First-principles data

the gas-phase oxidative addition Rh(C2H4)2(acac) + Si2H6 → Rh(C2H4)2(SiH3)2(acac), acac: acetylacetonate
functional: ωB97X-D3(BJ)
Rh Hirshfeld charge (first reactant): 0.36 e
second-reactant Si-Si bond length for the bond that reacts: 2.33 Å
Mayer bond order (MBO) of the second reactant's reacting Si–Si bond: 0.95
q(Si) (Hirshfeld, reacting atom of reactant 2): 0.2 e